Calculated properties

According to RPBE on r2SCAN+rVV10 geometries, one Co atom on free-standing monolayer h-BN with a single B vacancy, at 6% biaxial tension (remark: the same calculation in r2SCAN+rVV10 missed its lab check) has a binding strength at the deepest site, measured from the isolated atom (positive if bound) of 8.02 eV and an energy of the most strongly bound site measured from the adatom state on the pristine sheet of -7.75 eV.

According to rev-vdW-DF2, single Ir atom on freestanding 1H-NbS2 monolayer with an S divacancy formed by removing the top and bottom S atoms of one column (remark: the same calculation in r2SCAN+rVV10 missed its lab check) has a binding strength at the deepest site, measured from the isolated atom (positive if bound) of 8.17 eV, a saddle-point energy for passing through, measured from the free-atom limit of -6.64 eV, an E_f at the lowest-energy site (μ_Ir = bulk Ir) of -0.46 eV, a formation energy of the pass-through transition state, referenced to bulk Ir of 1.08 eV, an energy of the most strongly bound site measured from the adatom state on the pristine sheet of -2.25 eV and an energy change from an adatom on the pristine sheet to the transition state for crossing the sheet of -0.72 eV.

According to HSE06+rVV10 on r2SCAN+rVV10 geometries, one Cr atom on free-standing monolayer h-BN with a single B vacancy (remark: the same calculation in r2SCAN+rVV10 missed its lab check) has a binding strength at the deepest site, measured from the isolated atom (positive if bound) of 9.04 eV, a saddle-point energy for passing through, measured from the free-atom limit of -7.47 eV, an energy of the most strongly bound site measured from the adatom state on the pristine sheet of -8.85 eV and an energy change from an adatom on the pristine sheet to the transition state for crossing the sheet of -7.28 eV.

At the DFT-r2SCAN level, the W-C pair (W on Cu's site and interstitial C) in Cu (Fm-3m) (cell with 108 lattice sites, defect–defect distance 1.90 Å, 4 bridging host atoms, C 5-fold coordinated to Cu) (remark: not checked against measurements) shows a binding energy of the complex (positive if association is favoured) of 1.232 eV.